Simulation summary

We ran r2SCAN+rVV10 on tetragonal AuKCl3 (space group I4/m) and found that its calculated Kane energy of the transition across the least direct gap is 2.15 eV. We ran r2SCAN meta-GGA on orthorhombic ThCuKSe3 (space group Cmcm) (gap: HSE06, wavelength: 589, thickness: 500) and found that its calculated Kane energy of the transition across the least direct gap is 0.03 eV. When trigonal TeSe (space group P3121) is calculated with r2SCAN meta-GGA, the calculated Kane energy of the transition across the least direct gap is 1.92 eV and the calculated height of the onset of absorption above the band gap is 0.25 eV. We ran r2SCAN meta-GGA on 1T-ZrS2 (space group P-3m1) and found that its calculated Kane energy of the transition across the least direct gap is 2.88 eV and its calculated height of the onset of absorption above the band gap is 0.63 eV. We ran r2SCAN meta-GGA on orthorhombic Ce4N4Te3 (space group Amm2) and found that its calculated Kane energy of the transition across the least direct gap is 0.34 eV and its calculated height of the onset of absorption above the band gap is 0.03 eV. We ran r2SCAN meta-GGA on tetragonal TiCa3BaN4 (space group I41/a) and found that its calculated Kane energy of the transition across the least direct gap is 0.19 eV. We ran r2SCAN+rVV10 on α-GeTe and found that its calculated Kane energy of the transition across the least direct gap is 4.39 eV and its calculated height of the onset of absorption above the band gap is 0.24 eV. When monoclinic Ge2TeSe (space group Cm) is calculated with r2SCAN meta-GGA, the calculated Kane energy of the transition across the least direct gap is 1.87 eV. When orthorhombic CuNa2As (space group Cmcm) (gap: HSE06, wavelength: 589, thickness: 500) is calculated with r2SCAN+rVV10, the calculated Kane energy of the transition across the least direct gap is 0.67 eV. We ran r2SCAN+rVV10 on monoclinic GaSe (space group C2/m) and found that its calculated Kane energy of the transition across the least direct gap is 1.87 eV. When rhombohedral AuLuO2 (space group R-3m) (gap: HSE06, wavelength: 589, thickness: 500) is calculated with r2SCAN+rVV10, the calculated Kane energy of the transition across the least direct gap is 5.72 eV. When orthorhombic Sn2Rb2S5 (space group Cmcm) is calculated with r2SCAN+rVV10, the calculated Kane energy of the transition across the least direct gap is 0.00 eV.